Simulation summary

CuNi4O5 (space group C2/m) was studied in harmonic phonons (r2SCAN+U+rVV10, with PBEsol+U's Born charges), where its lowest optical phonon at Γ (negative if imaginary) by r2SCAN+U equals 186 cm⁻¹, its highest phonon at Γ without the LO shift by r2SCAN+U equals 520 cm⁻¹, its lowest phonon among the waves that double the cell (negative if imaginary) by r2SCAN+U equals -244 cm⁻¹, its most imaginary phonon (negative, or 0 if there is none) by r2SCAN+U equals -250 cm⁻¹ and its top of the phonon spectrum by r2SCAN+U equals 579 cm⁻¹.
Cu2PdO3 (space group Cccm) was studied in harmonic phonons (r2SCAN+U, with PBEsol+U's Born charges), where its lowest optical phonon at Γ (negative if imaginary) by r2SCAN+U equals 124 cm⁻¹, its highest phonon at Γ without the LO shift by r2SCAN+U equals 652 cm⁻¹, its lowest phonon among the waves that double the cell (negative if imaginary) by r2SCAN+U equals 49 cm⁻¹, its most imaginary phonon (negative, or 0 if there is none) by r2SCAN+U equals 0 cm⁻¹, its top of the phonon spectrum by r2SCAN+U equals 656 cm⁻¹ and its mean phonon frequency by r2SCAN+U equals 348 cm⁻¹.
Within harmonic phonons (r2SCAN+U, with PBEsol+U's Born charges), gillespite I (BaFeSi4O10) (element: Fe) is found to have a lowest optical phonon at Γ (negative if imaginary) by r2SCAN+U of 29 cm⁻¹, a highest phonon at Γ without the LO shift by r2SCAN+U of 1284 cm⁻¹, a lowest phonon among the waves that double the cell (negative if imaginary) by r2SCAN+U of -21 cm⁻¹, a most imaginary phonon (negative, or 0 if there is none) by r2SCAN+U of -21 cm⁻¹ and a top of the phonon spectrum by r2SCAN+U of 1284 cm⁻¹.
Within r2SCAN+U, harmonic, V2W2O11 (space group C2/m) is found to have a lowest optical phonon at Γ (negative if imaginary) by r2SCAN+U of 11 cm⁻¹, a highest phonon at Γ without the LO shift by r2SCAN+U of 1005 cm⁻¹, a lowest phonon among the waves that double the cell (negative if imaginary) by r2SCAN+U of -60 cm⁻¹, a most imaginary phonon (negative, or 0 if there is none) by r2SCAN+U of -60 cm⁻¹ and a top of the phonon spectrum by r2SCAN+U of 1092 cm⁻¹.
Within harmonic phonons (r2SCAN+U, with PBEsol+U's Born charges), Li2CrO3 (space group Fddd) is found to have a lowest optical phonon at Γ (negative if imaginary) by r2SCAN+U of 94 cm⁻¹, a mean phonon frequency by r2SCAN+U of 404 cm⁻¹, a zero-point energy by r2SCAN+U of 75.1 meV per atom and a top of the phonon spectrum by r2SCAN+U of 747 cm⁻¹.
Within r2SCAN+U, harmonic, Cu3HfTa3O11 (space group R-3c) is found to have a lowest optical phonon at Γ (negative if imaginary) by r2SCAN+U of -15 cm⁻¹, a highest phonon at Γ without the LO shift by r2SCAN+U of 875 cm⁻¹, a lowest phonon among the waves that double the cell (negative if imaginary) by r2SCAN+U of -15 cm⁻¹, a most imaginary phonon (negative, or 0 if there is none) by r2SCAN+U of -15 cm⁻¹ and a top of the phonon spectrum by r2SCAN+U of 885 cm⁻¹.
CrMoF6 (space group R-3) was studied in harmonic phonons (r2SCAN+U, with PBEsol+U's Born charges), where its lowest optical phonon at Γ (negative if imaginary) by r2SCAN+U equals 140 cm⁻¹, its mean phonon frequency by r2SCAN+U equals 313 cm⁻¹, its zero-point energy by r2SCAN+U equals 58.2 meV per atom and its top of the phonon spectrum by r2SCAN+U equals 673 cm⁻¹.
Cs4AgNi2AuO8 (space group Cm) was studied in harmonic phonons (r2SCAN+U, with PBEsol+U's Born charges), where its lowest optical phonon at Γ (negative if imaginary) by r2SCAN+U equals 34 cm⁻¹, its highest phonon at Γ without the LO shift by r2SCAN+U equals 710 cm⁻¹, its lowest phonon among the waves that double the cell (negative if imaginary) by r2SCAN+U equals 16 cm⁻¹, its most imaginary phonon (negative, or 0 if there is none) by r2SCAN+U equals 0 cm⁻¹, its top of the phonon spectrum by r2SCAN+U equals 736 cm⁻¹ and its mean phonon frequency by r2SCAN+U equals 279 cm⁻¹.
hexagonal perovskite BaNiO3 was studied in r2SCAN+U, harmonic, where its lowest optical phonon at Γ (negative if imaginary) by r2SCAN+U equals 32 cm⁻¹, its highest phonon at Γ without the LO shift by r2SCAN+U equals 647 cm⁻¹, its lowest phonon among the waves that double the cell (negative if imaginary) by r2SCAN+U equals -18 cm⁻¹, its most imaginary phonon (negative, or 0 if there is none) by r2SCAN+U equals -21 cm⁻¹ and its top of the phonon spectrum by r2SCAN+U equals 668 cm⁻¹.
TlCuO (space group C2/c) was studied in r2SCAN+U, harmonic, where its lowest optical phonon at Γ (negative if imaginary) by r2SCAN+U equals 20 cm⁻¹, its highest phonon at Γ without the LO shift by r2SCAN+U equals 608 cm⁻¹, its lowest phonon among the waves that double the cell (negative if imaginary) by r2SCAN+U equals 10 cm⁻¹, its most imaginary phonon (negative, or 0 if there is none) by r2SCAN+U equals 0 cm⁻¹, its top of the phonon spectrum by r2SCAN+U equals 614 cm⁻¹ and its mean phonon frequency by r2SCAN+U equals 198 cm⁻¹.
Cu2BeO3 (space group Pmmn) was studied in harmonic phonons (r2SCAN+U+rVV10, with PBEsol+U's Born charges), where its lowest optical phonon at Γ (negative if imaginary) by r2SCAN+U equals 112 cm⁻¹, its highest phonon at Γ without the LO shift by r2SCAN+U equals 936 cm⁻¹, its lowest phonon among the waves that double the cell (negative if imaginary) by r2SCAN+U equals 26 cm⁻¹, its most imaginary phonon (negative, or 0 if there is none) by r2SCAN+U equals 0 cm⁻¹, its top of the phonon spectrum by r2SCAN+U equals 943 cm⁻¹ and its mean phonon frequency by r2SCAN+U equals 397 cm⁻¹.
LiNiAsO4 (space group Imma) was studied in harmonic phonons (r2SCAN+U, with PBEsol+U's Born charges), where its lowest optical phonon at Γ (negative if imaginary) by r2SCAN+U equals 169 cm⁻¹, its highest phonon at Γ without the LO shift by r2SCAN+U equals 806 cm⁻¹, its lowest phonon among the waves that double the cell (negative if imaginary) by r2SCAN+U equals 99 cm⁻¹, its most imaginary phonon (negative, or 0 if there is none) by r2SCAN+U equals 0 cm⁻¹, its top of the phonon spectrum by r2SCAN+U equals 860 cm⁻¹ and its mean phonon frequency by r2SCAN+U equals 407 cm⁻¹.
MnVF4 (space group P2/m) was studied in harmonic phonons (r2SCAN+U, with PBEsol+U's Born charges), where its lowest optical phonon at Γ (negative if imaginary) by r2SCAN+U equals 25 cm⁻¹, its highest phonon at Γ without the LO shift by r2SCAN+U equals 522 cm⁻¹, its lowest phonon among the waves that double the cell (negative if imaginary) by r2SCAN+U equals 14 cm⁻¹, its most imaginary phonon (negative, or 0 if there is none) by r2SCAN+U equals 0 cm⁻¹, its top of the phonon spectrum by r2SCAN+U equals 524 cm⁻¹ and its mean phonon frequency by r2SCAN+U equals 266 cm⁻¹.
Within harmonic phonons (r2SCAN+U, with PBEsol+U's Born charges), LiBeCr(PO4)2 (space group P3) is found to have a lowest optical phonon at Γ (negative if imaginary) by r2SCAN+U of 160 cm⁻¹, a highest phonon at Γ without the LO shift by r2SCAN+U of 1353 cm⁻¹, a lowest phonon among the waves that double the cell (negative if imaginary) by r2SCAN+U of 74 cm⁻¹, a most imaginary phonon (negative, or 0 if there is none) by r2SCAN+U of 0 cm⁻¹, a top of the phonon spectrum by r2SCAN+U of 1411 cm⁻¹ and a mean phonon frequency by r2SCAN+U of 543 cm⁻¹.
UWO6 (space group R-3) was studied in r2SCAN+U, harmonic, where its lowest optical phonon at Γ (negative if imaginary) by r2SCAN+U equals 97 cm⁻¹, its highest phonon at Γ without the LO shift by r2SCAN+U equals 956 cm⁻¹, its lowest phonon among the waves that double the cell (negative if imaginary) by r2SCAN+U equals -236 cm⁻¹, its most imaginary phonon (negative, or 0 if there is none) by r2SCAN+U equals -236 cm⁻¹ and its top of the phonon spectrum by r2SCAN+U equals 956 cm⁻¹.
V2Mo3O14 (space group Pmn21) was studied in r2SCAN+U, harmonic, where its lowest optical phonon at Γ (negative if imaginary) by r2SCAN+U equals 34 cm⁻¹, its highest phonon at Γ without the LO shift by r2SCAN+U equals 1016 cm⁻¹, its lowest phonon among the waves that double the cell (negative if imaginary) by r2SCAN+U equals -64 cm⁻¹, its most imaginary phonon (negative, or 0 if there is none) by r2SCAN+U equals -64 cm⁻¹ and its top of the phonon spectrum by r2SCAN+U equals 1091 cm⁻¹.